Computed values

At the r²SCAN with a full core hole level, an O atom (neighbours Zn at 1.88 Å (which has 3 O), Zn at 1.99 Å (4 O), In at 2.25 Å (6 O), In at 2.53 Å (5 O); 2.4 Å from the defect) at an O vacancy (charge +2; the missing O was bonded to 1 Ga and 3 Zn; nearest metals Zn at 2.1 Å, Zn at 2.3 Å, Ga at 2.9 Å, Zn at 2.9 Å and Zn at 3.4 Å) in amorphous phase of In-Ga-Zn-O with 1:1:2 cation stoichiometry (remark: such values missed their lab check; a learned potential made the glass) shows an O K-edge absorption onset shift relative to the same atom without the defect of -0.06 eV and a centre-of-gravity shift of the O K-edge absorption spectrum with respect to the same atom in the defect-free cell of -0.17 eV.

According to r²SCAN with a full core hole, an O atom (of a hydroxyl; neighbours Ga at 1.95 Å (which has 5 O), In at 2.12 Å (6 O); H at 0.982 Å; 0.98 Å from the defect) at interstitial H (charge +1; as a hydroxyl; nearest metals Ga at 2.3 Å, Ga at 2.6 Å, In at 2.8 Å, Zn at 2.9 Å and In at 3.0 Å) in amorphous InGaZnO4 (cooled at 3 K/ps) (remark: such values missed their lab check; a learned potential made the glass; includes a lasting rearrangement of the glass) has an O K-edge absorption onset shift relative to the same atom without the defect of 1.74 eV and a centre-of-gravity shift of the O K-edge absorption spectrum with respect to the same atom in the defect-free cell of 1.32 eV.

At the LAK with a full core hole on r²SCAN geometries level, an O atom (neighbours Zn at 1.97 Å (which has 4 O), In at 2.07 Å (5 O), Zn at 2.10 Å (5 O), Zn at 2.41 Å (4 O); 2.37 Å from the defect) at an O vacancy (charge +2; the missing O was bonded to 2 In and 2 Zn; nearest metals Zn at 2.3 Å, Zn at 2.3 Å, In at 2.7 Å, In at 3.0 Å and Zn at 3.0 Å) in amorphous In-Zn-O with In:Zn = 1:2 (remark: such values missed their lab check; a learned potential made the glass) shows an O K-edge absorption onset shift relative to the same atom without the defect of -0.46 eV and a centre-of-gravity shift of the O K-edge absorption spectrum with respect to the same atom in the defect-free cell of -0.26 eV.

At the r²SCAN with a full core hole level, an O atom (neighbours In at 2.00 Å (which has 4 O), In at 2.03 Å (5 O), In at 2.19 Å (5 O); 3.04 Å from the defect) at an O vacancy (charge +2; the missing O was bonded to 1 In and 2 Zn; nearest metals In at 2.4 Å, Zn at 2.4 Å, Zn at 2.7 Å, In at 3.6 Å and In at 3.7 Å) in amorphous In-Zn oxide (In:Zn = 5:1) (remark: such values missed their lab check; a learned potential made the glass) shows an O K-edge absorption onset shift relative to the same atom without the defect of -0.74 eV and a centre-of-gravity shift of the O K-edge absorption spectrum with respect to the same atom in the defect-free cell of -0.12 eV.

According to r²SCAN with a full core hole, an O atom (neighbours Ga at 1.92 Å (which has 4 O), Ga at 1.93 Å (4 O), Zn at 2.22 Å (4 O), Zn at 2.25 Å (4 O); 1.72 Å from the defect) at an O vacancy (charge +2; the missing O was bonded to 2 Ga and 1 Zn; nearest metals Ga at 2.0 Å, Zn at 2.1 Å, Zn at 2.7 Å, Ga at 3.2 Å and Ga at 3.2 Å) in amorphous In-Ga-Zn oxide (In:Ga:Zn = 2:3:1) (remark: such values missed their lab check; a learned potential made the glass; includes a lasting rearrangement of the glass) has an O K-edge absorption onset shift relative to the same atom without the defect of 0.39 eV and a centre-of-gravity shift of the O K-edge absorption spectrum with respect to the same atom in the defect-free cell of -0.19 eV.

According to LAK with a full core hole on r²SCAN geometries, an O atom (neighbours In at 2.11 Å (which has 5 O), In at 2.20 Å (5 O), In at 2.21 Å (5 O), In at 2.30 Å (4 O); 2.7 Å from the defect) at an O vacancy (charge 0; the missing O was bonded to 4 In; nearest metals In at 1.5 Å, In at 1.9 Å, In at 2.4 Å, In at 2.6 Å and In at 3.7 Å) in amorphous phase of In-Ga-Zn-O with 10:1:1 cation stoichiometry (remark: such values missed their lab check; a learned potential made the glass; includes a lasting rearrangement of the glass) has an O K-edge absorption onset shift relative to the same atom without the defect of -0.39 eV and a centre-of-gravity shift of the O K-edge absorption spectrum with respect to the same atom in the defect-free cell of -0.17 eV.

According to LAK with a full core hole on r²SCAN geometries, an O atom (neighbours Ga at 1.84 Å (which has 4 O), In at 2.08 Å (5 O), In at 2.14 Å (5 O); 3.66 Å from the defect) at an O vacancy (charge +2; the missing O was bonded to 1 In and 2 Ga; nearest metals Ga at 1.7 Å, Ga at 1.8 Å, In at 2.1 Å, Ga at 2.9 Å and Ga at 3.2 Å) in amorphous In-Ga-O with In:Ga = 1:1 (remark: such values missed their lab check; a learned potential made the glass; includes a lasting rearrangement of the glass) has an O K-edge absorption onset shift relative to the same atom without the defect of 0.61 eV and a centre-of-gravity shift of the O K-edge absorption spectrum with respect to the same atom in the defect-free cell of -0.23 eV.

According to LAK with a full core hole on r²SCAN geometries, an O atom (of a hydroxyl; neighbours Zn at 1.99 Å (which has 4 O), Zn at 2.04 Å (4 O), Zn at 2.07 Å (5 O); H at 0.999 Å; 1.0 Å from the defect) at interstitial H (charge +1; as a hydroxyl; nearest metals Zn at 2.3 Å, Zn at 2.4 Å, Zn at 2.6 Å, Zn at 2.7 Å and Zn at 2.8 Å) in amorphous In-Zn-O with In:Zn = 1:5 (remark: such values missed their lab check; a learned potential made the glass; includes a lasting rearrangement of the glass) has an O K-edge absorption onset shift relative to the same atom without the defect of 1.59 eV and a centre-of-gravity shift of the O K-edge absorption spectrum with respect to the same atom in the defect-free cell of 1.19 eV.

According to r²SCAN with half a core hole, an O atom (neighbours Ga at 1.94 Å (which has 5 O), In at 2.20 Å (6 O), In at 2.22 Å (5 O), In at 2.46 Å (5 O); 1.55 Å from the defect) at an O vacancy (charge 0; the missing O was bonded to 2 In and 1 Ga; nearest metals Ga at 1.6 Å, In at 1.7 Å, In at 2.7 Å, In at 2.9 Å and Ga at 3.4 Å) in amorphous In-Ga oxide (In:Ga = 1:2) (remark: such values missed their lab check; a learned potential made the glass) has an O K-edge absorption onset shift relative to the same atom without the defect of -0.91 eV and a centre-of-gravity shift of the O K-edge absorption spectrum with respect to the same atom in the defect-free cell of -0.81 eV.

At the LAK with a full core hole on r²SCAN geometries level, an O atom (neighbours Ga at 1.89 Å (which has 4 O), Ga at 1.93 Å (4 O), In at 2.17 Å (5 O), In at 2.56 Å (5 O); 1.69 Å from the defect) at an O vacancy (charge +2; the missing O was bonded to 3 In and 1 Ga; nearest metals In at 2.1 Å, Ga at 2.1 Å, In at 2.4 Å, In at 2.7 Å and Ga at 3.1 Å) in amorphous In-Ga-O with In:Ga = 2:1 (remark: such values missed their lab check; a learned potential made the glass) shows an O K-edge absorption onset shift relative to the same atom without the defect of 0.52 eV and a centre-of-gravity shift of the O K-edge absorption spectrum with respect to the same atom in the defect-free cell of -0.17 eV.

At the LAK with a full core hole on r²SCAN geometries level, a hydroxyl's O at interstitial H (charge +1) in amorphous In-Ga-Zn oxide (In:Ga:Zn = 3:2:1) (remark: such values missed their lab check; a learned potential made the glass; some sites include a lasting rearrangement of the glass) shows an E<sub>onset</sub>(defect) − E<sub>onset</sub>(defect-free) for the O K edge of the same atom, averaged over 32 sites of 1.86 eV, a defect-induced shift of the O K-edge XAS onset for the same atom (lowest of 32 sites) of 0.86 eV, a defect-induced shift of the O K-edge XAS onset for the same atom (highest of 32 sites) of 2.50 eV, an O K-edge NEXAFS onset shift scatter (1σ, N = 32 sites) of 0.40 eV, a chemical shift of the O K-edge NEXAFS onset from the same atom's defect-free value, mean across the 3 sites with 1 Ga and 1 Zn in the first coordination shell of 1.71 eV and an O K-edge XAS onset shift versus the same atom in the defect-free cell, averaged over 4 sites with 2 In neighbours of 1.34 eV.

At the r²SCAN with a full core hole level, an O atom (neighbours Ga at 1.87 Å (which has 5 O), Ga at 1.97 Å (4 O), In at 2.03 Å (6 O); 3.56 Å from the defect) at an O vacancy (charge 0; the missing O was bonded to 4 Ga; nearest metals Ga at 1.9 Å, Ga at 1.9 Å, Ga at 2.4 Å, Ga at 2.8 Å and Ga at 3.1 Å) in amorphous In-Ga-O with In:Ga = 1:5 (remark: such values missed their lab check; a learned potential made the glass; includes a lasting rearrangement of the glass) shows an O K-edge absorption onset shift relative to the same atom without the defect of -0.96 eV and a centre-of-gravity shift of the O K-edge absorption spectrum with respect to the same atom in the defect-free cell of 0.21 eV.